Calculations on the (001) surface of AgInTe2 in P-4m2 with r2SCAN+rVV10 yield a γ_surf of 0.30 J/m².
Calculations on a (121) slab of In5As3S3 in #25 with r²SCAN yield a γ_surf of 0.53 J/m².
Calculations on a (001) slab of Cu2InGaTe2Se2 in #5 with r2SCAN+rVV10 yield a γ_surf of 0.51 J/m².
With r²SCAN, we obtain for the (211) surface of OsSi2 in Cmce a γ_surf of 2.10 J/m².
With r²SCAN, we obtain for a (10-10) slab of InMo3Se3 in #176 a γ_surf of 0.11 J/m².
Calculations on the (11-20) surface of Co4GaGe3 in R3 (no spin) with r²SCAN yield a γ_surf of 1.53 J/m².
With r²SCAN, we obtain for a (010) slab of FeSbTe in #14 a γ_surf of 0.65 J/m².
With r²SCAN, we obtain for a (001) slab of W2Al in #139 a γ_surf of 2.39 J/m².
With r2SCAN+rVV10, we obtain for a (111) slab of La5Ge2C2 in #62 (remark: perhaps lowered by a distortion) a γ_surf of 1.02 J/m².
Calculations on a (101) slab of Co14Al in #136 with r²SCAN yield a γ_surf of 2.30 J/m².
With r2SCAN+rVV10, we obtain for the (310) surface of cubic perovskite KBiO3 in Pm-3m a γ_surf of 1.09 J/m².
With r²SCAN, we obtain for a (0001) slab of HfTaAlC in #187 a γ_surf of 2.10 J/m².
Calculations on a (110) slab of FeGeSi30 in #1 (no spin) with r²SCAN (remark: may be polar) yield a γ_surf of 1.49 J/m².
With r2SCAN+rVV10, we obtain for a (101) slab of PbGe3 in #115 a γ_surf of 0.69 J/m².
Calculations on a (21-31) slab of Ca3Al2O6 in #166 with r²SCAN (remark: perhaps lowered by a distortion) yield a γ_surf of 1.19 J/m².
With r²SCAN, we obtain for a (201) slab of KTP-type AgTiO(PO4) (remark: may be polar) a γ_surf of 0.73 J/m².
Calculations on the (110) surface of Sr4Zr3TiO12 in I4mm with r2SCAN+rVV10 yield a γ_surf of 1.38 J/m².
Calculations on a (10-11) slab of Sr6Ga5N in #167 with r²SCAN yield a γ_surf of 0.78 J/m².
Calculations on a (010) slab of CaGa2Te4 in #66 with r2SCAN+rVV10 yield a γ_surf of 0.42 J/m².
Calculations on the (0001) surface of CrTi2O6 in P-31m with r2SCAN+U+rVV10 yield a γ_surf of 0.85 J/m².
With r²SCAN, we obtain for the (001) surface of W2MoMn3B4 in Amm2 a γ_surf of 3.08 J/m².
Calculations on a (111) slab of Sc2ZrAg in #123 with r²SCAN yield a γ_surf of 1.38 J/m².
Calculations on a (20-1) slab of Cs3SnTe3 in #15 with r2SCAN+rVV10 yield a γ_surf of 0.31 J/m².
Calculations on a (113) slab of Rb3NbTe2Se2 in #42 with r2SCAN+rVV10 yield a γ_surf of 0.31 J/m².
Calculations on the (11-20) surface of Sc3Cu2Ga in P-3m1 with r2SCAN+rVV10 yield a γ_surf of 1.57 J/m².
Calculations on a (011) slab of TaS5 in #11 with r2SCAN+rVV10 (remark: perhaps lowered by a distortion) yield a γ_surf of 0.21 J/m².
With r²SCAN, we obtain for the (001) surface of KAg7Ta4Nb4O24 in I4mm (remark: may be polar) a γ_surf of 0.87 J/m².
With r²SCAN, we obtain for the (110) surface of CeRu2CP in Cmcm a γ_surf of 1.77 J/m².
With r2SCAN+rVV10, we obtain for a (001) slab of TaCu in #129 a γ_surf of 2.22 J/m².
Calculations on the (110) surface of ReSi in P213 with GGA-PBEsol yield a γ_surf of 2.66 J/m².
With r²SCAN, we obtain for a (110) slab of Ti4VSi3 in #140 a γ_surf of 2.35 J/m².
With r2SCAN+rVV10, we obtain for a (100) slab of In4As3Se in #221 a γ_surf of 0.54 J/m².